Computed values

Task: estimate the DFT-r2SCAN result for the (010) face of ScInZnSe3 [P21/m] (7.8 Å thin film).
Answer: surface energy σ 0.43 J m⁻²

Task: estimate the HSE12s result for the point defect La_Y (site 2 of 4) in Y4CuSn8 [Pmm2] (substituted fraction x = 1/8).
Answer: average DOS within approximately ±0.4 eV of the Fermi level 0.310 states/eV per atom

Task: estimate the DFT-HSE06 result for the point defect H_i⁰ in K2Mo3As3 [P-6m2] (vs. pure elements, 32 atoms/cell) (remark: doubtful: it includes the strain energy of another functional's geometry).
Answer: E_f -0.71 eV

Task: estimate the DFT-r2SCAN result for a neutral He interstitial in Ta4CoSi [P4/mcc] (24-atom cell).
Answer: average DOS within approximately ±0.4 eV of the Fermi level 0.645 states/eV per atom

Task: estimate the DFT-PBEsol result for the point defect In_Mg in Mg2Fe3P [R-3m] (In doping level: 25%) (remark: not the ground state).
Answer: a-axis length 4.932 Å, lattice parameter c 11.04 Å, average bond length at the dopant site (16 nearest neighbors) 2.843 Å and per-atom volume change ΔV/V0 1.457 %

Task: estimate the DFT-r2SCAN result for Ag substituting for Ir (4-fold site) in La2Ir3CuP4 [C222] (1 in 9).
Answer: energy of substitution 0.30 eV

Task: estimate the HISS result for a two-dimensional crystal of Pd5SnTe2 [I4/mmm] (number of layers: 2).
Answer: average DOS within approximately ±0.2 eV of the Fermi level 0.328 states/eV per atom

Task: estimate the PET-MAD-S 1.6 (machine-learned potential) result for Ta4Os3Ru [C2].
Answer: E_form -0.28 eV/atom

Q: What does BEEF-vdW give for the point defect Ru_Ir (site 2 of 4) in La3Ir8In [Cm] (substituted fraction x = 1/24) (remark: doubtful: it includes the strain energy of another functional's geometry)?
A: The energy of substitution is 0.85 eV.

Task: estimate the BEEF-vdW result for the point defect Lu_W in tetragonal tungsten(VI) oxide [P4/ncc] (substituted fraction x = 1/8).
Answer: net spin magnetisation per cell 3 μ_B and maximum atom-resolved spin moment 0.855 μ_B

Q: What does DFT-PBEsol give for Rb2RuI6 [Fm-3m]?
A: The V/N is 37.1 Å³ per atom.

Task: estimate the r2SCAN+D3(BJ) result for Zn2HgS3 [P1] (remark: doubtful: the cell and its end members may not have kept one structure).
Answer: alloy formation enthalpy from the P3221 parent compounds HgS and ZnS 45.27 meV atom⁻¹

Task: estimate the DFT (LDA) result for the point defect Zn_Pd (site 1 of 5) in NbPd14Ag [P4/mmm] (substituted fraction x = 1/28).
Answer: average DOS within approximately ±0.4 eV of the Fermi level 1.048 states/eV per atom

Q: What does EAM (force field) give for Ag3Pt2Cu3 [C2/m]?
A: The shear sound speed (polycrystalline) is 1.925 km/s and the Debye temperature ΘD from the average sound velocity is 265.1 K.

Q: What does DFT-r2SCAN give for the point defect In_V in V2PdAuS4 [P-3m1] (substituted fraction x = 1/8) (remark: doubtful)?
A: The average DOS within approximately ±0.4 eV of the Fermi level is 0.333 states/eV per atom, the spin polarization near the Fermi level is 11.19 %, the net spin magnetisation per cell is 2.057 μ_B and the maximum atom-resolved spin moment is 1.248 μ_B.

Q: What does PET-OMat-S (machine-learned potential) give for the (010) face of V2Ti2O7 [C2/m] (4.3 Å thin film)?
A: The surface energy σ is 1.11 J m⁻².

Task: estimate the DFT-PBEsol result for BaPd2Ga [P63/mmc].
Answer: lowest optical phonon frequency at Γ (imaginary shown as negative) 25.17 cm-1

Q: What does DFT-r2SCAN give for La2Fe3 [P-3m1] (remark: doubtful: it includes the strain energy of another functional's geometry)?
A: The E_form is 0.20 eV/atom.

Q: What does DFT-HSE06 give for the (100) face of MoPd3 [I4/mmm] (3.8 Å thin film)?
A: The calculated VBM–CBM gap is 0.00 eV.

Task: estimate the DFT-r2SCAN result for the (11-20) face of ZrPdSn [P63/mmc] (9.3 Å thin film).
Answer: average DOS within approximately ±0.2 eV of the Fermi level 0.716 states/eV per atom

Q: What does sX-LDA give for TlInSc2O4 [Cm]?
A: The calculated VBM–CBM gap is 2.13 eV.

Q: What does PET-OMAD-S (machine-learned potential) give for Y2Cu4Al3Ga [Amm2] (remark: doubtful: the cell and its end members may not have kept one structure)?
A: The alloy formation enthalpy from the I4/mmm parent compounds YCu2Ga2 and YCu2Al2 is -4.459 meV atom⁻¹.

Task: estimate the DFT-r2SCAN result for the point defect V_Ti⁰ (site 2 of 3) in MgTi5 [P-6m2] (supercell size: 24 atoms, chemical potential limit: Ti-rich).
Answer: E_f 2.56 eV

Task: estimate the DFT-HSE06 result for the (110) surface of FeNi5 [P4/mmm] (10.4 Å film) (remark: doubtful: the cells may be in different spin or electronic states, so their differences needn't come from the stated change).
Answer: total magnetic moment per atom 1.24 μ_B/atom

Q: What does DFT-PBEsol give for Mo5Ir4Rh [P4/mmm]?
A: The V/N is 14.5 Å³ per atom.

Task: estimate the DFT-HSE06 result for a neutral Pt vacancy in BaMg2PtSi [I4mm] (25-atom cell, from the pure elements) (remark: doubtful: it includes the strain energy of another functional's geometry).
Answer: E_f 2.38 eV

Task: estimate the DFT-PBEsol result for RuRh3 [Pm-3m].
Answer: average DOS within approximately ±0.2 eV of the Fermi level 1.162 states/eV per atom and mean Fermi speed 5.105 10⁵ m/s

Q: What does DFT (LDA) give for BaPbHfZrO6 [F-43m]?
A: The calculated VBM–CBM gap is 2.89 eV.

Q: What does DFT-HSE06 give for a thin film exposing the (010) face of caesium selenide (Cs2Se) (roughly 10 Å in thickness, outermost Cs sites occupied by Rb)?
A: The E_vac − E_CBM is 1.00 eV.

Task: estimate the TASK result for Zr substituting for W in VW2CN2 [P-6m2] (1 in 8).
Answer: average DOS within approximately ±0.4 eV of the Fermi level 0.203 states/eV per atom

Task: estimate the TASK result for the point defect V_Mg⁰ (site 1 of 3) in Mg3In2SnO8 [Cm] (supercell size: 28 atoms).
Answer: net spin magnetisation per cell 2 μ_B and maximum atom-resolved spin moment 0.743 μ_B

Task: estimate the PET-OMat-S (machine-learned potential) result for the (101) face of Cu2ZnCl4 [I-42m] (14.2 Å thin film).
Answer: surface energy σ 0.07 J m⁻²